harmonic transition-state theory on RPBE//rev-vdW-DF2 run on HCOOH* dissociation to CHOH* + O* on CH2CHCH2/Mo(110) with 2.7 CH2CHCH2 species/nm², in-plane cell area 1.12 nm² (remark: any barrier to entering the layer is left out) finished: log10 of the reactive sticking coefficient at 300 °C, neglecting site blocking by the layer = -5.2
harmonic transition-state theory on r2SCAN+rVV10//rev-vdW-DF2 run on Si2H6* → SiH3SiH2* + H* step on an Ru(10-15) slab with 2.4 Me-amd per nm² already adsorbed, 1.69 nm² cell, Me-amd: N,N'-dimethylacetamidinate (remark: the same calculation in rev-vdW-DF2 missed its lab check on clean surfaces' barriers; any barrier to entering the layer is left out) finished: log10 of the reactive sticking coefficient at 300 °C, neglecting site blocking by the layer = 0.0